Within PET-MAD-S 1.6 (machine-learned potential), Sc2SnSe (space group Cmcm) (remark: without LO-TO splitting) is found to have a highest Γ-point phonon frequency of 260 1/cm. Within SCAN+rVV10, ZrCoZn5 (space group P4/mmm) (-0.8% equibiaxial strain in (001)) is found to have a DOS near E_F (about ±0.2 eV) of 0.641 states/eV per atom. Within r²SCAN, Pb2SeS (space group P4/mmm) (+0.75% biaxial strain in the (001) plane) is found to have a volume per atom of 28.5 A^3/atom. Cu5Ge (space group C2/m) was studied in MACE-MPA-0 (machine-learned potential) (remark: without LO-TO splitting), where its highest Γ-point phonon frequency equals 218 1/cm. WTiS4 (space group P-6m2) was studied in GFN1-xTB (tight binding) (remark: doubtful: it relaxed to a cell whose proportions differ from the given one's by over 8%), where its minimum optical phonon frequency ω_min at the Γ point (imaginary modes negative) equals 18.91 1/cm. A 2D sheet of ordered GeSe0.5Te0.5 (strained +1.5% along both in-plane axes) was studied in vdW-DF-cx (remark: doubtful), where its E_vac − E_CBM equals 3.68 eV. HMnOI (space group Cmc21) was studied in GGA-PBEsol, where its CBM effective mass equals 0.34 mₑ. S (space group Cmcm) (6 GPa) was studied in r²SCAN+D3(BJ), where its m_h* (harmonic average over directions) equals 0.367 mₑ. C6H4F4Br2N2 (space group P-1) (on the lattice of C6H4F4I2N2) was studied in r²SCAN+D3(BJ) (remark: doubtful), where its CBM effective mass equals 6.51 mₑ. Within r²SCAN, Sn5S2SeTe2 (space group R-3m) (+1.6% equibiaxial strain in (0001)) is found to have a relative change in the (0001) interplanar spacing of -1.608 %. Within r²SCAN, Hf2FeCo3 (space group P6_3/mmc) is found to have a net magnetization of 0.87 μ_B/atom. Within TM, FePt2Ni3 (space group Pmmm) (4 GPa) is found to have a net magnetization of 0.94 μ_B/atom.